First-principles data

orthorhombic Co₅Pd (Amm2), +3% biaxial strain in the (001) plane | PBEsol | volume: 11.6 Å³/atom
rhombohedral CrGaO₃ (R32) | PET-OMat-S (machine-learned potential) | volume: 10.2 Å³/atom
tetragonal Sn₅Cd₃O₈ (P4mm) | r2SCAN | density of states within about 0.4 eV of the Fermi level: 0.319 states/eV per atom
rhombohedral Mg₂GeHgO₄ (R3m) | LDA (remark: doubtful: it includes the strain energy of another functional's geometry) | formation energy: -1.93 eV/atom
Zr2GeO3 (P-6m2) | LDA | volume: 12.9 Å³/atom
tetragonal Cd₂TeS (P4/mmm) | PBEsol | bulk modulus: 69 GPa
HfZr3O8 (Cmmm) | PBEsol | volume: 12.7 Å³/atom
tetragonal SrAl₄ (I4/mmm) | AM05 (remark: without LO-TO splitting) | highest zone-center phonon frequency: 383 cm-1